Calculated properties

According to evGW0 from r²SCAN, CaZrGeO5 [No. 2] has a minimum direct band gap (evGW0) of 6.82 eV.